Calculated properties

Crystal & Symmetry & Case & Functional & Result \\
\hline
AcHgO6I & P312 & (10-10) in-plane biaxial strain of +3% & r²SCAN+rVV10 & energy relative to the unstrained cell 9.574 meV/atom; mean in-plane stress, positive in tension 3.253 GPa \\
ordered BaZr0.5Ti0.5N2 & P4mm & (001) in-plane biaxial strain of +1.2% & DFT-LDA & energy relative to the unstrained cell 3.308 meV/atom; mean in-plane stress, positive in tension 2.707 GPa \\
MgCu2GeTe4 & I-42m & +4.5% biaxial strain in the (001) plane, other dimensions held & r²SCAN & energy relative to the unstrained cell 35.68 meV/atom; mean in-plane stress, positive in tension 4.039 GPa \\
MgCdZnO3 & P-3m1 & -3% uniaxial strain along [0001], other dimensions held & MACE-MPA-0 (machine-learned potential) & energy relative to the unstrained cell 8.487 meV/atom; uniaxial stress, positive in tension -8.283 GPa \\
Ba2SeH2 & I4/mmm & (100) in-plane biaxial strain of -1% & r²SCAN & energy relative to the unstrained cell 1.302 meV/atom; mean in-plane stress, positive in tension -0.866 GPa \\
wolframite-type InTaO4 & - & (001) in-plane biaxial strain of +1% & PET-OMat-S (machine-learned potential) & energy relative to the unstrained cell 2.021 meV/atom; mean in-plane stress, positive in tension 2.560 GPa \\
Na2LiTlI4 & Cmmm & +1% (010) biaxial strain, out-of-plane dimension fixed & DFT-LDA & energy relative to the unstrained cell 1.070 meV/atom; mean in-plane stress, positive in tension 0.529 GPa \\
AlN & Fm-3m & (001) in-plane biaxial strain of +0.5% & PET-OMat-S (machine-learned potential) & energy relative to the unstrained cell 0.544 meV/atom; mean in-plane stress, positive in tension 2.011 GPa \\
GaAs & - & uniaxial strain ε = +3% along [001] & Tersoff (force field) & energy relative to the unstrained cell 6.185 meV/atom; uniaxial stress, positive in tension 2.976 GPa \\
ZrS2 & R-3m & (0001) in-plane biaxial strain of +1.5% & MACE-MPA-0+D3(BJ) (machine-learned potential) & energy relative to the unstrained cell 5.033 meV/atom; mean in-plane stress, positive in tension 2.269 GPa \\
BiGaF6 & R-3 & +0.5% biaxial strain in the (11-20) plane & r²SCAN & energy relative to the unstrained cell 0.134 meV/atom; mean in-plane stress, positive in tension 0.339 GPa \\
In5As3SO2 & Pmm2 & +1.6% uniaxial strain along [100], other dimensions held & r²SCAN & energy relative to the unstrained cell 2.044 meV/atom; uniaxial stress, positive in tension 1.540 GPa \\
scheelite-type CaMoO4 & I41/a & +1% uniaxial strain along [001] & DFT-LDA & energy relative to the unstrained cell 0.435 meV/atom; uniaxial stress, positive in tension 1.131 GPa \\
ordered In0.5Ga0.5Te & P3m1 & (0001) in-plane biaxial strain of +2.4% & PET-OMat-S+D3(BJ) (machine-learned potential) & energy relative to the unstrained cell 7.881 meV/atom; mean in-plane stress, positive in tension 1.552 GPa \\
V2TaSn & Cmcm & -0.75% biaxial strain in the (001) plane & PET-OMat-S (machine-learned potential) & energy relative to the unstrained cell 1.621 meV/atom; mean in-plane stress, positive in tension -2.120 GPa \\
ordered MgSe0.125S0.125Te0.75 & Pm & +2% [010] uniaxial strain, lateral dimensions fixed & GGA-PBEsol & energy relative to the unstrained cell 2.162 meV/atom; uniaxial stress, positive in tension 1.112 GPa \\